Simulation summary

r2SCAN+rVV10 predicts that orthorhombic UBeCsSe3 (Cmcm) has a conduction-band effective mass along a of 0.16 m0, an electron effective mass me* along the b direction of 1.4 m0 and an electron effective mass along c of 3.9 m0.
r2SCAN+U shifted to the HSE06 gap gives monoclinic CrLuSr2O6 (C2/m) a zero-frequency electronic refractive index of 2.50, a high-frequency relative permittivity of 6.23, a RI at 589 nm of 2.61, a long-wavelength birefringence of 0.253, a 589 nm birefringence of 0.297 and a threshold energy for direct absorption of 1 per micrometer of 1.76 eV.
r2SCAN+rVV10 shifted to the HSE06 gap predicts that (NO2)BiF6 (Cmmm) has a zero-frequency electronic refractive index of 1.59, a high-frequency relative permittivity of 2.53, a RI at 589 nm of 1.61, a long-wavelength birefringence of 0.243, a 589 nm birefringence of 0.255 and a reciprocal dispersive power of 40.
r2SCAN+U predicts that Fe2HfSnO6 (P1) has a shear modulus μ of 77.7 GPa, an E of 205 GPa, a Poisson's ratio of 0.32, a density of 7.20 g/cm3, a bulk modulus of elasticity of 185 GPa and a universal anisotropy index A^U of 0.14.
DFT (r2SCAN) predicts that BaSrPt8B2 (P6/mmm) has a nearest-neighbour Pt–B distance of 2.19 Å, a nearest-neighbour Pt–Pt distance of 2.79 Å, a nearest-neighbour Sr–Pt distance of 3.17 Å and a nearest-neighbour Ba–Pt distance of 3.24 Å.
r2SCAN+U predicts that triclinic Fe2BaF7 (P-1) has an absolute difference between majority- and minority-spin VBM energies of 1.77 eV and an opposite-spin conduction band edge above the CBM of 3.01 eV.
DFT (r2SCAN) gives cubic BaB6 (Pm-3m) a C11 of 397 GPa, a C12 of 26.1 GPa and a C44 of 115 GPa.
DFT (r2SCAN) predicts that orthorhombic YOF (Pnma) has a Vzz at the Y nucleus of 4.20 ×10²¹ V/m², a quadrupole asymmetry parameter for yttrium of 0.92, a Vzz at the O nucleus of -0.68 ×10²¹ V/m², a quadrupole asymmetry parameter for oxygen of 0.25, an absolute value of the nuclear quadrupole coupling constant of oxygen of 0.423 MHz and a highest-frequency O NQR line of 0.125 MHz.
r2SCAN+U gives orthorhombic NiLi2Br4 (Cmmm) a total magnetic moment per atom of 0.00 Bohr magnetons per atom.
r2SCAN+U+rVV10 gives monoclinic VCaKBr6 (C2/c) a Js of 0.079 T.
r2SCAN+rVV10 predicts that hexagonal CeCsSeS (P-6m2) has a Cs 5p orbital occupancy per atom of 6.0, a centre of gravity of the occupied Cs 5p states with respect to the top of the valence band of -9.53 eV, a Ce 5d orbital occupancy per atom of 1.7, a Ce 4f orbital occupancy per atom of 1.2, a centre of gravity of the occupied Ce 4f states with respect to the top of the valence band of -0.27 eV and a Se 4p orbital occupancy per atom of 4.8.
In experiments on LaCo2P2 (I4/mmm), the band gap is 0 eV (a metal, no gap). DFT (r2SCAN) gives LaCo2P2 (P4/nmm) a calculated bandgap of 0.00 eV.
DFT (r2SCAN) predicts that Sr3Al2HfO9 (P-3m1) has an average net Bader charge per Sr atom of 1.62 e, an average net Bader charge per Al atom of 2.60 e, an average net Bader charge per Hf atom of 2.64 e and an average net Bader charge per O atom of -1.41 e.
DFT (r2SCAN) gives Zr5AgBi3 (P63/mcm) an average Bader volume of Zr of 17.5 Å3, an average Bader volume of Ag of 22.6 Å3 and an average Bader volume of Bi of 31.0 Å3.
DFT (r2SCAN) predicts that hexagonal Ga5InSr5 (P-6m2) has a Drude plasma energy ħΩ_p of 2.56 eV, an rms Fermi velocity ⟨v_F²⟩^(1/2) of 3.45 ×10⁵ m/s, a product of resistivity and mean free path of 29.3 ×10⁻¹⁶ Ω m², a minimum plasma energy ħω_p of 2.44 eV, a ħω_p (max) of 2.78 eV and a resistivity scaling figure of merit ρλ for the best axis of 26.4 ×10⁻¹⁶ Ω m².
r2SCAN+U gives monoclinic RuCuTeO6 (C2/c) a nearest-neighbour Ru–O distance of 1.93 Å, a nearest-neighbour Te–O distance of 1.94 Å and a nearest-neighbour Cu–O distance of 2.03 Å.
DFT (r2SCAN) predicts that orthorhombic GaAgLa (Pmma) has a wavelength of the reflectance dip of 620 nm and a reflectance at the dip of 47 %.
DFT (r2SCAN) predicts that Ca3Cu2Ga3 (Cmcm) has an average net Bader charge per Ca atom of 1.33 e, an average net Bader charge per Cu atom of -0.76 e and an average net Bader charge per Ga atom of -0.83 e.
DFT (r2SCAN) gives tetragonal RhFe3 (P4/mmm) an energy width ΔE of the hyperbolic window of 0.00 eV and an average interband dielectric loss factor ε″ over the 800–2500 nm band of 38.
DFT (r2SCAN) gives monoclinic AlInCu2Se2S2 (C2) an average Bader volume of Cu of 14.8 Å3, an average Bader volume of In of 19.4 Å3, an average Bader volume of Al of 5.9 Å3, an average Bader volume of Se of 30.8 Å3 and an average Bader volume of S of 27.1 Å3.
DFT (r2SCAN) gives tetragonal SnAlRu2 (P4/mmm) a volume of 14.8 Å^3/atom.
DFT (r2SCAN) predicts that C15 Al2Dy has a bulk modulus K of 87 GPa.
DFT (r2SCAN) gives Mg2Ag6Zn3 (C2/m) an energy width ΔE of the hyperbolic window of 0.00 eV and an average interband dielectric loss factor ε″ over the 800–2500 nm band of 34.
DFT (r2SCAN) predicts that ScMn4Si2 (Cmmm) has a total magnetic moment per atom of 0.00 Bohr magnetons per atom.
DFT (r2SCAN) gives Mg3In13 (P4/mmm) (remark: metallic, and in good metals electrons carry most of the heat) a ratio of bulk to shear moduli (K/G) of 5.44, a P-wave velocity VP of 2.90 km/s, a shear wave velocity of 1.11 km/s, an average sound speed v_avg of 1.26 km/s, a θ_Debye of 129 K and a minimum lattice thermal conductivity κ_min of 0.34 W/m-K.
DFT (r2SCAN) gives monoclinic UPaNa2S6 (P21/c) an E_hull of 52 meV per atom, a cohesion energy of 4.79 eV/atom, a density of 4.80 g/cm3 and a formation energy with SOC of -1.634 eV/atom.
r2SCAN+U gives monoclinic Y2CeNa3O6 (C2/m) an electron effective mass along a direction 16° from [101] of 1.2 m0, an electron effective mass me* along the b direction of 1.3 m0 and an electron effective mass along a direction 14° from [10−1] of 1.3 m0.
DFT (r2SCAN) predicts that La3Au4Si2 (C2/m) has a La 5d orbital occupancy per atom of 2.1, an occupied La 5d band centre relative to EF of -2.81 eV, a La 4f orbital occupancy per atom of 0.2, an occupied La 4f band centre relative to EF of -2.04 eV, an Au 5d orbital occupancy per atom of 9.5 and an occupied Au 5d band centre relative to EF of -5.10 eV.
DFT (r2SCAN) predicts that LaFe2Si2 (I4/mmm) has a Weiss temperature of -586 K.
DFT (r2SCAN) predicts that monoclinic TmTl2NaF6 (C2/m) has a Tl 6s orbital occupancy per atom of 1.9, a centre of gravity of the occupied Tl 6s states with respect to the top of the valence band of -1.72 eV, a Tl 6p orbital occupancy per atom of 0.4, a centre of gravity of the occupied Tl 6p states with respect to the top of the valence band of -2.46 eV, a Tm 5d orbital occupancy per atom of 1.1 and a centre of gravity of the occupied Tm 5d states with respect to the top of the valence band of -3.01 eV.
DFT (r2SCAN) predicts that La4PdAl (P21/m) has an unscreened free-carrier plasma energy ħω_p of 2.51 eV, a lowest principal unscreened plasma frequency of 2.32 eV, a lowest volume plasmon energy Ep of 11.18 eV, a −ε1/ε2 at 633 nm of 0.42, an absorptance averaged over the solar spectrum in the opaque limit of 36 % and a daylight transmittance of a 10 nm film of 23 %.
DFT (r2SCAN) gives tetragonal Ru2ErSi2 (I4/mmm) an Er 5d orbital occupancy per atom of 1.9, an occupied Er 5d band centre relative to EF of -2.86 eV, a Ru 4d orbital occupancy per atom of 7.6, an occupied Ru 4d band centre relative to EF of -2.51 eV, a Si 3p orbital occupancy per atom of 2.8 and an occupied Si 3p band centre relative to EF of -3.63 eV.